[LDA] V₃TeSe₅ in Cm, monoclinic: calculated band gap = 0.00 eV
[vdW-DF3-opt1] Ti2ZnGa in P4/mmm: density of states within about 0.4 eV of the Fermi energy = 0.866 states/eV per atom
[LC-ωPBE] TiMgSiO₅ in P1, triclinic, magnesium-site bismuth (site 2 of 2), 1 in 4: calculated energy gap between occupied and unoccupied states = 6.328 eV, net spin magnetisation per cell = 1 μB, maximum site-projected spin moment = 0.880 μB
[HSEsol] La2AgBi in P4/mmm, neutral La interstitial, 32-atom cell: density of states within about 0.4 eV of the Fermi energy = 0.722 states/eV per atom
[HSE06] AlGaCa₆ in I4/mmm, tetragonal, (100)-oriented surface, 10.5 Å film: work function Φ = 2.86 eV
[HSE06] Ga₃ZnY, film, in (100) orientation,, about 8 Å thick, with Al for the outermost Ga (remark: doubtful): density of states within about 0.2 eV of the Fermi energy = 0.256 states/eV per atom
[BEEF-vdW] Ag2WSe4, sheet: conduction band minimum below the vacuum level = 4.19 eV
[rVV10] Zr₄S₇Se in Cm, monoclinic, ultrathin sheet, 2 layers: electron effective mass m* = 0.52 mₑ
[MACE-MPA-0 (machine-learned potential)] WMoRh₂O₁₀ in Pmm2, orthorhombic (remark: doubtful: the cell and its end members may not have kept one structure): mixing energy relative to RhMoO₅ and RhWO₅ in the Pmma structure = -3.028 meV per atom
[r²SCAN] Ba₄P₂O in Cmce, orthorhombic, (110)-oriented surface, 6.5 Å film: specific surface energy = 0.50 J m⁻²
[HISS] Pt₃NiNb₈ in I4mm, tetragonal: cell volume per atom = 16.6 Å3/atom
[HSE06] LiCs₂Sb in Cmcm, orthorhombic, (010)-oriented surface, 8.7 Å film: conduction band minimum below the vacuum level = 0.98 eV
[r²SCAN] NiCu₃V₄ in Fmm2, orthorhombic (remark: doubtful: the cell and its end members may not have kept one structure): mixing energy relative to VNi and VCu in the Pmma structure = 12.06 meV per atom
[MS-B86bl] GeSi4 in I41/amd, (001) surface, 13.7 Å film, hydrogen-capped: ionization energy = 4.91 eV
[PET-OMat-S (machine-learned potential)] BiMgCa in I4/mmm, tetragonal: lowest optical phonon frequency at Γ (imaginary shown as negative) = 51.93 1/cm
[MGGAC] CoAsO4 in Pnc2: calculated maximum bandgap in the neighbourhood of the Fermi energy = 1.855 eV, calculated energy gap between occupied and unoccupied states = 1.855 eV